First-principles data

hexagonal ZrRu3B2 in P6/mmm | DFT (PBE) | ΔEf -0.46 eV per atom
monoclinic La2Mn3Ir3Ge4 in P2/m | DFT (PBEsol) | ΔEf -0.50 eV per atom
orthorhombic VFe7B4 in Cmm2 | PET-OMat-S (machine-learned potential) | ΔEf -0.34 eV per atom
trigonal HfZrSnSe6 in P3m1 | rev-vdW-DF2 (remark: doubtful: it includes the strain energy of another functional's geometry) | ΔEf -1.03 eV per atom
monoclinic Ni2Pd2GeSi3 in Pm | PET-OMat-S (machine-learned potential) | ΔEf -0.44 eV per atom
trigonal AuAlSe2 in P3m1 | PET-MAD-S 1.6 (machine-learned potential) | ΔEf -0.41 eV per atom
orthorhombic NaAgGeO3 in Pmm2 | MACE-MPA-0 (machine-learned potential) | ΔEf -1.35 eV per atom
Ca3ZrCAs2 in P-6m2 | MACE-MPA-0 (machine-learned potential) | ΔEf -0.50 eV per atom